Calculated properties

At the DLPNO-CCSD(T)/CBS//B3LYP-D4 plus ωB97M-V/SMD solvation level, the aqueous reaction HCl + In(OH)2(NHInF(OH)(H2O))(H2O) → In(OH)2(NH2)(H2O) + InFCl(OH)(H2O) (undissociated molecules at 1 mol/L in pure water, no explicit solvent) (remark: checked against only a few measurements) shows a change in Gibbs energy on reaction at 25 °C of -78.5 kJ/mol.

At the rev-vdW-DF2 level, SiH$_{2}$OC(CF$_{3}$)(CHC(CF$_{3}$)(O))(a) → SiHOC(CF$_{3}$)(CHC(CF$_{3}$)(O))(a) + H(a) on copper(111) (remark: not checked against measurements) shows a ΔE$_{r}$ (each adsorbed species calculated separately) of 0.12 eV.

According to rev-vdW-DF2, the reaction 5/8 WSi2(s) + WCl5(g) → 13/8 W(s) + 5/4 SiCl4(g) (remark: this method missed its lab check, putting depositions too far uphill) has an electronic contribution to the reaction energy of -2.40 eV, a reaction free energy at 200 °C with each gas at 1 bar of -2.44 eV, a reaction free energy at 300 °C with each gas at 1 bar of -2.44 eV and a reaction free energy at 400 °C with each gas at 1 bar of -2.45 eV.

According to HSE06-D3(BJ)//r²SCAN+rVV10, the reaction NH2* + pyrrole → NC4H4* + NH3 on amorphous Si$_{3}$N$_{4}$ with 4.3 NH$_{2}$ and 4.3 NH per 100 Å² of surface (A = 1.16 nm² per cell) (remark: not checked against measurements; its edge-sharing tetrahedra may be unusually reactive; one patch of a glass that a learned potential made; the slab has a lower form) has a reaction energy from the separated reactants to the adsorbed products of -0.62 eV, an overall energy change of reaction from isolated reactants to isolated products of -0.42 eV and an energy of desorption of the volatile product of 0.20 eV.

According to HSE06-D3(BJ)//r²SCAN+rVV10 with a CCSD(T) cluster correction, the etch step (*O)SiF3 + HF(g) → *OH + SiF4(g) (HF breaking the last Si-O back bond; once the site has reacted with 1 HF) on amorphous SiO$_{2}$ slab carrying 4.1 F atoms per nm² of surface (initial coordination shell of the reacting Si: 3 F at 1.56, 1.57 and 1.57 Å plus 1 O at 1.61 Å, scissile bond 1.61 Å, supercell area 1.45 nm²) (remark: r2SCAN+rVV10 missed its lab check on barriers; one patch of a glass that a learned potential made; one site of one small amorphous model; the surface is metastable, as it has a lower form) has an E$_{act}$ (adsorbed reactants → TS) of 1.23 eV, an E(TS) − E(separated reactants) of 1.03 eV and a ΔE‡_rev (adsorbed products → TS) of 1.45 eV.

At the ωB97M-V/SMD//B3LYP-D4 level, the aqueous cleavage of the As-O bond of As(OH)2-OAs(OH)2 (a cluster model of the native oxide of a III-V compound of As) by HF2⁻ (3 further explicit waters, etchant at 1 mol/L, direct path with no adduct) (remark: this method missed its lab check) shows a gas-phase electronic component of the free-energy barrier at 25 °C of -107.2 kJ/mol, an implicit solvation term in ΔG‡ (25 °C) of 108.0 kJ/mol, a ZPE contribution to ΔG‡ at 25 °C of 3.8 kJ/mol, a thermal correction to ΔH‡ at 25 °C (ZPE not included) of 0.5 kJ/mol and an entropy correction (-TΔS) to the Gibbs activation energy at 25 °C of 53.7 kJ/mol.

At the transition-state theory on optB88-vdW//r²SCAN+rVV10 (no better than guessing on published processes) level, the initial uptake of bis(ethylcyclopentadienyl)ruthenium after the inhibitor 3-hexyne (100 Pa; a layer with a one-molecule gap in each cell wherever it stays) on bare Cu(111) against SiOCH (modelled by methylated amorphous SiO$_{2}$ with 2.8 Si-CH$_{3}$ and 1.4 OH per nm²) (precursor pressure of 10 Pa) (remark: r2SCAN+rVV10 missed its lab check on sticking probabilities; first steps on ideal surfaces, not a film's selectivity; one patch of a glass that a learned potential made; the limits are for a further step that takes 1 s or no time; the slab may have a lower form; this approach missed its lab check on selectivity; uptake on Cu(111) is rough; uptake on SiOCH may be too high) shows a lower bound on log10(r$_{uptake}$ on Cu(111) / r$_{uptake}$ on SiOCH) at 150 °C of 9.4, a lower bound on log10(r$_{uptake}$ on Cu(111) / r$_{uptake}$ on SiOCH) at 250 °C of 9.8, a lower bound on log10(r$_{uptake}$ on Cu(111) / r$_{uptake}$ on SiOCH) at 350 °C of 7.6, an upper bound for the uptake rate on Cu(111) relative to that on SiOCH, as log10, at 150 °C of 18.1, an upper bound for the uptake rate on Cu(111) relative to that on SiOCH, as log10, at 250 °C of 13.2 and an upper bound for the uptake rate on Cu(111) relative to that on SiOCH, as log10, at 350 °C of 10.4.

At the LAK on r²SCAN geometries level, an In atom (with a share of the trapped electrons; neighbours O at 2.13, 2.21, 2.25, 2.37 and 2.45 Å; nearest metal Ga at 2.59 Å; 3.74 Å from the defect) at interstitial H (charge -1; as a hydroxyl; nearest metals Zn at 2.3 Å, Zn at 2.4 Å, Ga at 2.7 Å, Zn at 2.7 Å and Ga at 2.7 Å) in amorphous InGaZnO_x (In/Ga/Zn molar ratio 2/2/1) (remark: such values missed their lab check, which had only other elements; a learned potential made the glass; the structure isn't a minimum in HSE06; metals trap two of the electrons, and in HSE06 such forms are almost never as stable as charge +1) shows a C_Q (e²qQ/h) of ¹¹⁵In of 293 MHz and a η (EFG) of 0.72.

According to harmonic transition-state theory on RPBE//rev-vdW-DF2, the reaction Ru(acac)* + O* → Ru* + CH3C(O)2CHC(CH3)O* on Ru(10-11) (acac: acetylacetonate) (remark: the saddle is only one stage's, and another may be higher; the barrier may be too low, as DFT didn't follow the whole path; DFT didn't follow the whole path; the saddle is mainly another motion than the bond's breaking) has a log10 of the reverse rate constant in s⁻¹ at 300 °C, per site at unit coverages of 3.7.

At the r²SCAN+rVV10//rev-vdW-DF2 level, atomic H adsorbed on Al/Sc-terminated Al3Sc(111) precovered with 6.9 H per nm² (2.03 nm² cell) (remark: the same calculation in rev-vdW-DF2 missed its lab check on clean surfaces; the search may have missed a lower arrangement of the layer; the clean surface's cell may differ in width) shows an adsorption energy relative to that on the clean surface (positive = destabilized) of 0.26 eV.

At the RPBE ΔSCF on r²SCAN+rVV10 geometries level, an N atom (in C8H24N4Ta; bonded to 2 C and Ta; N-C 1.45 to 1.46 Å, N-Ta 2.01 Å) of reacted Ta(NMe2)5 (split into C8H24N4Ta (on Al and Ru), C2H5N (on Al and Ru) and H (on Ru)) on bare RuAl (110) substrate (1.00 nm⁻² coverage) (remark: its lab check passed, but had no case like this; other products may be lower) shows a N 1s core-level binding energy relative to E$_{F}$ (calibrated against one experimental peak) of 398.38 eV.

According to ωB97M-V/SMD//B3LYP-D4 with 12 explicit outer waters plus a DLPNO-CCSD(T) correction found without them, the aqueous equilibrium [TaF(OH)5]⁻ + HF ⇌ [TaF2(OH)4]⁻ + H2O (remark: not checked against measurements, and ωB97M-V/SMD's mean absolute error on binding constants is 1.8 log units) has a log K$_{eq}$ at 25 °C of 6.3.

At the r2SCAN meta-GGA level, a Ga atom (neighbours O at 1.81, 1.85 and 1.86 Å; H at 1.57 Å; nearest metal Zn at 3.10 Å; 1.57 Å from the defect) at an O vacancy holding two H (charge +1; as two H on metals; the missing O was bonded to 2 Ga and 2 Zn; nearest metals Ga at 2.0 Å, Zn at 2.0 Å, Zn at 2.3 Å, Ga at 2.4 Å and Ga at 3.3 Å) in amorphous gallium-zinc oxide (5:1 Ga:Zn) (remark: a learned potential made the glass; this method's Ga and In couplings were 30 to 70% too small in two measured radicals; the isotropic part lacks core polarization; this form is never the stable one in HSE06) shows a ⁶⁹Ga Fermi-contact hyperfine constant of 150 MHz, a smallest-magnitude ⁶⁹Ga A-tensor principal value of 139 MHz, a ⁶⁹Ga hyperfine coupling A$_{yy}$ (intermediate-magnitude principal value) of 140 MHz and a principal ⁶⁹Ga HFCC (largest in magnitude) of 171 MHz.

At the HSE06 hybrid DFT level, a regular Si atom (as a self-trapping site) near the interface of monoclinic HfO2(001) on amorphous SiO2 (d = 0.6 Å from interface 1 into a-SiO$_{2}$, local coordination 4 × O) (remark: one site in one model; the carrier is trapped on other atoms nearby) shows a total spin magnetisation in charge state +2 of 0.00 μB.

At the HISS level, hydrogen interstitial (H_i) in a-In-Ga-Zn-O with In:Ga:Zn = 2:1:3 (mean value over samples) (remark: a learned potential made the glass; the activation energy is too high, to judge by measurements) shows a percolation barrier for migration, referenced to the deepest site, charge +1 of 1.46 eV.

At the HSE06 on r²SCAN geometries level, a Zn atom (bonded to 5 O; 3.98 Å from the defect) at an O vacancy (charge 0; the missing O was bonded to 2 In and 2 Zn; nearest metals Zn at 1.8 Å, In at 1.9 Å, Zn at 2.2 Å, In at 2.5 Å and In at 2.9 Å) in amorphous InGaZnO_x (In/Ga/Zn molar ratio 2/1/2) (remark: such values missed their lab check; a learned potential made the glass; it may ionize in a larger cell) shows a ⁶⁷Zn NMR quadrupolar coupling parameter C_Q of 11.4 MHz.

At the rev-vdW-DF2 + harmonic transition-state theory level, outward diffusion of F at the Si-terminated CoSi2(111) surface (the most weakly bound atom of an adsorbed layer of 4.0 F atoms/nm² (2 per cell), with the others left on the surface, from its most stable site up to 2.58 Å deep to that on the surface) (remark: not checked against measurements; the thin clean slab is slightly more stable with its upper planes slid; metastable, as a structure with a displaced host atom lies lower) shows a decadic logarithm of the 200 °C rate coefficient in s⁻¹ of 4.4, a decadic logarithm of the 300 °C rate coefficient in s⁻¹ of 5.9 and a decadic logarithm of the 400 °C rate coefficient in s⁻¹ of 6.9.

At the r²SCAN+rVV10 level, the etch step HF(g) → F (on 1 Al) + H (on 3 Al) (HF breaking its H-F bond) on clean Al(111) (surface area of 1.10 nm² per cell) shows a ZPE correction to the activation energy from the adsorbed state of -0.13 eV, a zero-point vibrational energy correction to the TS energy, with separated reactants as the zero of energy of -0.11 eV, a zero-point energy change upon adsorption prior to reaction of 0.01 eV and a difference in zero-point vibrational energy between the product and the separated reactants of -0.05 eV.

According to HSE06 on r²SCAN geometries, an O atom (bonded to 2 In and 1 Ga; to 2 In and 2 Ga without the defect; 1.82 Å from the defect) at an O vacancy holding one H (charge +1; as H on metal; the missing O was bonded to 2 In and 2 Ga; nearest metals In at 2.2 Å, Ga at 2.4 Å, Ga at 2.4 Å, In at 2.8 Å and Ga at 3.4 Å) in amorphous indium-gallium oxide (1:1 In:Ga) (remark: such values missed their lab check; a learned potential made the glass) has a nuclear quadrupole coupling constant C_Q of ¹⁷O of 5.83 MHz.

According to BEEF-vdW + harmonic transition-state theory on rescaled rev-vdW-DF2 geometries and vibrations, H penetration into Mo(110) (H coverage 1.8 atoms/nm², from the most stable surface site to the most stable subsurface site up to 2.15 Å deep, tunneling neglected) has a decadic logarithm of the 200 °C rate coefficient in s⁻¹ of -3.3, a decadic logarithm of the 300 °C rate coefficient in s⁻¹ of -0.4 and a decadic logarithm of the 400 °C rate coefficient in s⁻¹ of 1.6.

At the r2SCAN meta-GGA level, the Σ19 (532)[-111] symmetric tilt grain boundary in rock-salt TiN (remark: not checked against measurements) shows a work of separation of 2.78 J m⁻².

At the HSE06 hybrid DFT level, inverse perovskite Ba$_{3}$PbO (r2SCAN-relaxed structure) (remark: without dispersion, so weakly bound layers or chains may lie too far apart; its Fermi surface is small, so slight doping could change this greatly; it has a gap, or nearly one, in some functional, so may be no metal) shows a specific Sharvin conductance, (001) plane of 0.00809 ×10¹⁵ S/m², a specific Sharvin conductance, (110) plane of 0.00765 ×10¹⁵ S/m² and a specific Sharvin conductance, (111) plane of 0.00774 ×10¹⁵ S/m².

At the PBEsol on rescaled r²SCAN geometries (VASP) level, S replacing As at the coherent twin interface with (111) twin plane in GaAs (F$\bar{4}$3m) (rotation twin, q = +1) (remark: not checked against measurements; uncertain by about 0.005 eV from the potential step across the fault) shows a dopant segregation energy at the site closest to the fault plane, taken from the side of the polar fault with the lower dopant energy, negative values meaning segregation is favored of -0.022 eV.

At the r²SCAN+rVV10 level, polar o-phase (Pca21) Hf$_{0.5}$Zr$_{0.5}$O$_{2}$(001) with TiN(110) top and bottom contacts shorted together (8 cation planes thick, ordered alloy, rock-salt TiN strained to fit the film, abrupt single-domain model, polarization counted from cubic fluorite, at the interface that the polarization points away from) (remark: not checked against measurements; the film reconstructed here) shows a distance between the film's outermost cation plane and the first electrode plane of 2.45 Å, a corrugation of the electrode plane nearest the film of 0.27 Å, a Q$_{Bader}$/A of the electrode's nearer half of 1.90 e/nm², a mean Bader charge on the outermost oxygen atoms of the film of -1.34 e and a maximum vertical offset Δz of the film's O from its outermost cations (positive toward the electrode) of 1.22 Å.

According to r²SCAN+rVV10//rev-vdW-DF2, the elementary step CNH* → CN* + H* on the Ru/Si-terminated (110) surface of RuSi in the CsCl structure type (remark: the same calculation in rev-vdW-DF2 missed its lab check) has a barrier height from the adsorbed reactant to the transition state of 1.35 eV.

According to binary-encounter-Bethe (BEB) theory on Hartree-Fock orbitals with an ωB97M-V threshold, gaseous Si(tBu)Cl3 (name: (tert-butyl)trichlorosilane) (remark: not checked against measurements) has a maximum total electron ionization cross section σ$_{max}$ of 21.6 Å² and an E(σ$_{max}$) for electron-impact ionization of 74 eV.

At the PBEsol on HSE06 geometries level, a vacancy on the Ge sublattice in zinc-blende SiGe (an ordered alloy, charge -2, spin 1, about D2d symmetry, nucleus: Si with 3 Ge at 2.43 to 2.50 Å, with the most spin, mean of 4 alike) (remark: a lower, rearranged state exists; the state is in doubt) shows an atomic spin population (Voronoi partitioning) of 0.186 electrons.

According to DFT (PBEsol), atomic Cl_ads on the (111) face of Ag (Fm$\bar{3}$m) (unreconstructed stepped (332) surface, 13.2 Å wide terraces, close-packed B steps with triangular microfacets, Cl adsorbed in hcp hollows at the step every 8.6 Å, each bound to 1 edge Ag and 2 terrace Ag) (remark: not checked against measurements) has an energy relative to the most stable terrace site of -0.04 eV.

At the TASK level, a Si dangling bond (backed by three N) with added S near the interface of SiO2 on Si3N4 (d$_{int}$ = 2.0 Å (in a-Si$_{3}$N$_{4}$, from interface #1)) (remark: one site in one model; the glass itself may hold the carrier; a lower structure may be missing; the same calculation in HSE06 missed its lab check) shows a (0/-1) charge transition level above the VBM of amorphous Si$_{3}$N$_{4}$ of 0.90 eV.

According to r²SCAN+rVV10, Y,Nb co-doped antipolar orthorhombic Pbca ZrO$_{2}$ with 6.25% Y and 6.25% Nb on the cation sites (no applied stress, one SQS realization with cell contents Zr$_{28}$Y$_{2}$Nb$_{2}$O$_{64}$) has an ECN(Y) of 6.9, an average bond length of Y of 2.266 Å, an ECN(Zr) of 6.8, an average bond length of Zr of 2.149 Å, an ECN(Nb) of 6.7 and an average bond length of Nb of 2.053 Å.

At the rev-vdW-DF2 level, the surface reaction SiCH3* → CH3* + Si* on the Si-terminated NiSi2(111) surface (remark: this method missed its lab check) shows a barrier height from the adsorbed reactant to the transition state of 0.99 eV.

At the harmonic transition-state theory on RPBE//rev-vdW-DF2 level, the cleavage of adsorbed SiI$_{3}$OCH(CH$_{2}$N(CH$_{3}$)$_{2}$)(CH$_{3}$) into surface-bound 1-dimethylamino-2-propoxide and SiI$_{3}$ fragments on Ni/Si-terminated NiSi(111) (dmap: 1-dimethylamino-2-propoxide) (remark: a lower path, on which other bonds change too, may exist; it probably has a faster way to split; only an estimate, as no saddle converged) shows a log₁₀ of the forward rate constant k$_{f}$ (s⁻¹) at 200 °C of -4.0, a log₁₀ of the forward rate constant k$_{f}$ (s⁻¹) at 300 °C of -1.2, a log₁₀ of the forward rate constant k$_{f}$ (s⁻¹) at 400 °C of 0.8, a log10 of the reverse rate constant in s⁻¹ at 300 °C, per site at unit coverages of -9.7 and a log10 of the probability of reaction per surface impingement from the gas at 300 °C of -22.6.